DFT results

MgAu3B (Amm2) by PBEsol -> theoretical band gap 0.00 eV
Cd<sub>3</sub>Zn<sub>2</sub>Se<sub>2</sub>Te<sub>3</sub> (R3m), (0001)-plane biaxial strain: -0.75% by Stillinger-Weber (force field) -> lowest optical phonon at the zone centre (negative if imaginary) 34.43 cm⁻¹